Simulation summary

Within r²SCAN shifted to the HSE06 gap+SOC, C6H18I6N2Pb [P21/c] is found to have a refractive index at 589 nm in a direction 37° from the a axis of 2.18, an index of refraction for b-polarized light (589 nm) of 2.24 and a principal refractive index at 589 nm (axis inclined 46° to c) of 2.30.
Within r²SCAN+rVV10, C3H9Br3P2 [No. 14] is found to have an energy above the convex hull of 8 meV atom⁻¹, a cohesive energy of 3.57 eV per atom and a calculated density of 2.50 g/cm³.
KSr2IrH8 [No. 164] was studied in r²SCAN shifted to the HSE06 gap, where its static refractive index n(0) equals 1.96, its high-frequency relative permittivity equals 3.83, its refractive index n (λ = 589 nm) equals 2.03, its long-wavelength birefringence equals 0.006, its birefringence at a wavelength of 589 nm equals 0.012 and its Abbe number equals 19.
Within r2SCAN, ZrBr2 [No. 160] is found to have a bandgap (r2SCAN, SOC not included) of 0.82 eV.
SbCl2F5 [No. 2] was studied in r²SCAN+rVV10, where its electron DOS effective mass equals 2.3 m0, its effective conduction band density of states (300 K) equals 8.8e+19 per cm³, its energy difference between the first and second conduction bands equals 1.43 eV, its mh* equals 35 m0, its hole density-of-states effective mass equals 27 m0 and its effective density of states in the valence band at 300 K equals 3.4e+21 per cm³.
quadruple perovskite LaCu3Cr4O12 was studied in r²SCAN+U, where its net magnetic moment μ equals 0.0 μB per atom.
Sr2PdGa7 [No. 115] was studied in r2SCAN, where its PDOS(EF) of strontium 4d orbitals per eV per atom of Sr equals 0.28, its PDOS(EF) of palladium 4d orbitals per eV per atom of Pd equals 0.24, its PDOS(EF) of gallium 4s orbitals per eV per atom of Ga equals 0.048 and its PDOS(EF) of gallium 4p orbitals per eV per atom of Ga equals 0.26.
Within r2SCAN, CrMn2Ru [No. 123] is found to have a PDOS(EF) of chromium 3d orbitals per eV per atom of Cr of 0.20, a PDOS(EF) of manganese 3d orbitals per eV per atom of Mn of 0.12 and a PDOS(EF) of ruthenium 4d orbitals per eV per atom of Ru of 0.41.
Within r2SCAN, h-BN-type MgO is found to have a Vzz(Mg) of -0.047 ×10²¹ V/m², a ηQ(Mg) of 0.00, a modulus of the magnesium nuclear quadrupole coupling e²Qq/h of 0.226 MHz, a position of the highest-frequency peak in the magnesium NQR spectrum of 0.068 MHz, a Vzz(O) of -0.72 ×10²¹ V/m² and a ηQ(O) of 0.00.
BaMgZnAl2 [No. 44] was studied in r2SCAN, where its nearest-neighbour bond length d(Zn–Al) equals 2.68 Å, its nearest-neighbour bond length d(Mg–Zn) equals 2.75 Å, its minimum Al–Al interatomic distance equals 2.77 Å and its nearest-neighbour bond length d(Ba–Zn) equals 3.50 Å.
Within r2SCAN, La2Cu3Sn6 [No. 107] is found to have a calculated band gap with SOC of 0.00 eV.
Within r2SCAN, MgIrSi [No. 62] is found to have an interband contribution to ε2 at 0.5 eV of 35, an interband contribution to ε2 at 0.75 eV of 28, an interband contribution to ε2 at 1 eV of 15, an interband contribution to ε2 at 1.25 eV of 12, an interband contribution to ε2 at 1.5 eV of 15 and an interband contribution to ε2 at 2 eV of 19.